an unsaturated bond on a Si atom bonded to three O atoms, close to the interface of SiO2 on Si0.75Ge0.25(001) strained to match Si (3.6 Å into the amorphous SiO2 from interface 2, total charge 0, reaction: Si-Cl + H2O → Si-OH + HCl) was studied in RPBE (remark: one path at one site in one model; the reactants have a lower arrangement; not checked against measurements), where its ΔE‡ (forward) equals 1.00 eV and its ΔE_rxn equals -0.25 eV.
Within r2SCAN+rVV10, a carbon dangling bond (C on a top-layer Si site, with three C neighbors) near the interface between SiO2 and the polar faces of 4H-SiC (model 4) (0.9 Å into the 4H-SiC from interface 1, the Si face, (0001), of 4H-SiC against SiO2, total charge 0, reaction: C• + HCl → C-Cl + H) (remark: one path at one site in one model; not checked against measurements) is found to have a ΔE‡ (forward) of 1.33 eV, a reverse energy barrier of 0.07 eV and a ΔE_rxn of 1.26 eV.
regular Hf-O bond near the a-HfO2/a-SiO2 interface (2.1 Å into the amorphous HfO2 from interface 1, total charge 0, reaction: among the atoms of Hf-O + NH3, a step that breaks Hf-O, Hf-O, Hf-O, Hf-O, Hf-O, Hf-O, Hf-O and N-H and forms Hf-O, Hf-N, Hf-O and O-H) was studied in HISS (remark: one path at one site in one model; a more direct path may be much lower; an end point may not be fully relaxed; more than one step, with one saddle converged; not checked against measurements), where its ΔE‡ (forward) equals 2.64 eV and its reverse energy barrier equals 0.06 eV.
Within HSE06, O-vacancy defect near the interface of an amorphous SiO2 film on amorphous InGaZnO4 (0.8 Å into the amorphous InGaZnO4 from interface 1, total charge +2, reaction: among the atoms of H in the O vacancy + H on a nearby anion, a step that breaks In-O, Zn-O, Zn-O, O-H and Si-H and forms Ga-O, In-O, Zn-O, O-H and Si-H) (remark: one path at one site in one model; a more direct path may be much lower; an end point may not be fully relaxed; may include a change elsewhere in the stack; more than one step, with one saddle converged; the path dips below its start; the reactants have a lower arrangement; not checked against measurements) is found to have a ΔE‡ (forward) of 0.33 eV.
O-vacancy defect near the interface of an amorphous Al2O3 film on amorphous InGa3Zn2O8 (1.1 Å into the amorphous InGa3Zn2O8 from interface 1, total charge +2, reaction: H in the O vacancy + H on a nearby anion → the vacancy + H2) was studied in HISS (remark: one path at one site in one model; the reactants have a lower arrangement; not checked against measurements), where its ΔE‡ (forward) equals 1.24 eV and its ΔE_rxn equals 0.59 eV.
Within r²SCAN, a Ge dangling bond (backed by two Ge and one O) near the interface of GeO2 on Ge(001) (0.9 Å into the Ge from interface 1, total charge +1, reaction: Ge-H + H on an anion → bare Ge + H2) (remark: one path at one site in one model; the reactants have a lower arrangement; not checked against measurements) is found to have a ΔE‡ (forward) of 0.82 eV and a ΔE_rxn of 0.70 eV.
Within HSE06, a regular Si-Si bond near the interface of SiO2 on Si(001) (0.2 Å into the amorphous SiO2 from interface 2, total charge +1, reaction: Si-H-Si → Si-Si + H on a nearby anion) (remark: one path at one site in one model; not checked against measurements) is found to have a ΔE‡ (forward) of 1.61 eV.
O-vacancy defect near the interface of an amorphous Al2O3 film on amorphous SiO2 (1.2 Å into the amorphous Al2O3 from interface 1, total charge 0, reaction: the O vacancy + H2 → 2 H on its cations) was studied in r²SCAN (remark: one path at one site in one model; not checked against measurements), where its ΔE‡ (forward) equals 0.25 eV, its reverse energy barrier equals 2.70 eV and its ΔE_rxn equals -2.45 eV.